Simulation summary

With DFT (r2SCAN), we obtain for the (40-41) surface of SiI2 (space group R-3) a surface energy of 0.02 J/m². Calculations on the (1 0 0) face of SmMn2InSi2O10 (space group C2, #5) with DFT (r2SCAN) yield a surface energy of 0.73 J/m². With DFT (r2SCAN), we obtain for the (1 1 1) face of C5A3 (Ca5Al6O14) a surface energy of 1.28 J/m². Calculations on the (1 1 1) face of Ca2BiO4 (space group Pbam, #55) with DFT (r2SCAN) yield a surface energy of 0.69 J/m². With DFT (r2SCAN), we obtain for the (1 0 0) face of TeO3 (space group Fddd, #70) a surface energy of 0.61 J/m². Calculations on the (0 0 1) face of Mo4Fe3Si5 (space group Amm2, #38) with DFT (r2SCAN) yield a surface energy of 2.08 J/m². Calculations on the (1 0 0) face of Ta2ReSi (space group P42/n, #86) with DFT (r2SCAN) yield a surface energy of 2.60 J/m². With r2SCAN+rVV10, we obtain for the (110) surface of KGaSe2 (space group I-4m2) a surface energy of 0.40 J/m².